Simulation summary

DFT (PBEsol) gives the V_Ge^0 defect (next to 5 Ge, 4 Nb and 1 Ti) in TiNb2Ge6 (space group C222, orthorhombic) (36-atom supercell) a DOS within ~0.4 eV of EF of 0.398 states/eV per atom.
DFT (PBEsol) predicts that the Co_Fe defect in FePt2Ni (space group P4/mmm, tetragonal) (with 25% cobalt) has a DOS within ~0.4 eV of EF of 1.045 states/eV per atom, a spin polarisation of the electronic states near the Fermi level of -50.71 %, a M_tot per cell of 17.44 μB and a maximum site-projected spin moment of 3.142 μB.
DFT (PBEsol) gives the V_N^0 defect (next to 6 Ta) in Ta2NbN3 (space group P63/mmc, hexagonal) (48-atom supercell) a DOS within ~0.4 eV of EF of 0.307 states/eV per atom.
DFT (PBEsol) gives the Sn_Zn defect in SrAu3Zn2 (space group P6/mmm, hexagonal) (substitution level 1/12) a DOS within ~0.4 eV of EF of 0.410 states/eV per atom.
SG4 gives Pd16Se7 (space group I-43m, cubic) a DOS within ~0.4 eV of EF of 0.617 states/eV per atom.
r2SCAN meta-GGA predicts that the V_Au^0 defect (site 1 of 3) in CaAu6Zn6 (space group C2/m, monoclinic) (26-atom supercell) has a DOS within ~0.4 eV of EF of 0.298 states/eV per atom.
BEEF-vdW predicts that the Ti_Sn defect in α-Sn (substitution level 1/32) has a DOS within ~0.4 eV of EF of 0.257 states/eV per atom.
r2SCAN meta-GGA gives the Se_i^0 defect in LaY4Se5 (space group R-3m, rhombohedral) (30-atom supercell) a DOS within ~0.4 eV of EF of 0.438 states/eV per atom.
DFT-LDA predicts that Mg4YPt5 (space group P4/mmm, tetragonal) has a DOS within ~0.4 eV of EF of 0.312 states/eV per atom.
HSE06 hybrid DFT gives Ti6IrPd (space group Pm-3, cubic) a DOS within ~0.4 eV of EF of 0.953 states/eV per atom.
LDA (VWN) predicts that NiPd2Si4 (space group C2/m, monoclinic) has a DOS within ~0.4 eV of EF of 0.320 states/eV per atom.
DFT-LDA gives the Co_Ag defect in Ag2IrF6 (space group P-31m, trigonal) (substitution level 1/6) a DOS within ~0.4 eV of EF of 0.671 states/eV per atom, a spin polarisation of the electronic states near the Fermi level of -40.20 %, a M_tot per cell of 4.995 μB and a maximum site-projected spin moment of 2.640 μB.
DFT (PBEsol) predicts that a neutral Cr vacancy in WCrCo2 (space group P4/mmm) (32-atom cell) has a DOS within ~0.4 eV of EF of 1.008 states/eV per atom.
rVV10 gives Cl substituting for I in ZrIBr2 (space group Amm2) (1 in 8) a DOS within ~0.4 eV of EF of 0.617 states/eV per atom.
r2SCAN meta-GGA gives the V_Ba^0 defect (9-fold site) in Ba8IrO2 (space group P-1, triclinic) (33-atom supercell) (remark: doubtful: the average over energy may be far from the value at the Fermi level itself, and can even change the other way) a DOS within ~0.4 eV of EF of 0.825 states/eV per atom.
DFT-LDA gives Y5AgZn2 (space group Fmmm) a DOS within ~0.4 eV of EF of 1.204 states/eV per atom.
HSE06 hybrid DFT predicts that the Ge_As defect (next to 6 Fe and 3 Mn) in MnFeAs (space group P-62m, hexagonal) (substitution level 1/9) (remark: doubtful: the cells may be in different spin or electronic states, so their differences needn't come from the stated change) has a DOS within ~0.4 eV of EF of 0.321 states/eV per atom, a spin polarisation of the electronic states near the Fermi level of -0.73 %, a M_tot per cell of 47.5 μB and a maximum site-projected spin moment of 3.731 μB.
r²SCAN+SOC predicts that the W_Ti defect in Zr2TiC3 (space group I4/mmm, tetragonal) (substitution level 1/5) has a DOS within ~0.4 eV of EF of 0.191 states/eV per atom.
r2SCAN meta-GGA gives the Mo_W defect in WFeCo2 (space group P4/mmm, tetragonal) (substitution level 1/8) a DOS within ~0.4 eV of EF of 0.768 states/eV per atom.
HISS gives AgGaTe2 (space group R3m, rhombohedral) a DOS within ~0.4 eV of EF of 0.092 states/eV per atom.
DFT (PBEsol) predicts that the La_Y defect in Y3InO (space group P63/mmc, hexagonal) (with 16.7% lanthanum) has a DOS within ~0.4 eV of EF of 0.823 states/eV per atom.
DFT-LDA gives the In_Sn defect in CaCuSn (space group Pnma, orthorhombic) (substitution level 1/8) a DOS within ~0.4 eV of EF of 0.440 states/eV per atom.
DFT (PBEsol) gives the Mn_Fe defect in FeRhNi6 (space group P4/mmm, tetragonal) (substitution level 1/4) a DOS within ~0.4 eV of EF of 1.304 states/eV per atom, a spin polarisation of the electronic states near the Fermi level of -42.37 %, a M_tot per cell of 30.98 μB and a maximum site-projected spin moment of 3.283 μB.
DFT (PBEsol) gives the V_Ga^0 defect in Mg6CuGa2 (space group P-62m, hexagonal) (27-atom supercell) a DOS within ~0.4 eV of EF of 0.364 states/eV per atom.
v2-sregTM predicts that Sc3S4 (space group Cmmm) has a DOS within ~0.4 eV of EF of 0.291 states/eV per atom.
HSE06 hybrid DFT predicts that Mg3Ga (space group Pmmn, orthorhombic) (remark: doubtful) has a DOS within ~0.4 eV of EF of 0.347 states/eV per atom.
DFT (PBEsol) gives the Al_Fe defect in FePd2Ni5 (space group Pbam, orthorhombic) (substitution level 1/4) a DOS within ~0.4 eV of EF of 1.203 states/eV per atom, a spin polarisation of the electronic states near the Fermi level of -51.57 %, a M_tot per cell of 22.85 μB and a maximum site-projected spin moment of 2.973 μB.
TM gives the Sc_Ba^0 defect (site 1 of 2) in Ba3Sc2TaO9 (space group P-3m1, trigonal) (30-atom supercell) a DOS within ~0.4 eV of EF of 0.436 states/eV per atom.
optB88-vdW gives the W_Zr defect in ZrZn3 (space group P63/mmc, hexagonal) (substitution level 1/6) a DOS within ~0.4 eV of EF of 0.413 states/eV per atom.
r2SCAN meta-GGA gives HfZr6In (space group P-6m2) a DOS within ~0.4 eV of EF of 0.896 states/eV per atom.
HSEsol gives the Pd_Ir defect in La2Ir3Ga (space group R-3m, rhombohedral) (substitution level 1/12) a DOS within ~0.4 eV of EF of 0.400 states/eV per atom.
r2SCAN meta-GGA predicts that a neutral O interstitial in Mo2Si (space group I4/mcm) (24-atom cell) has a DOS within ~0.4 eV of EF of 0.610 states/eV per atom.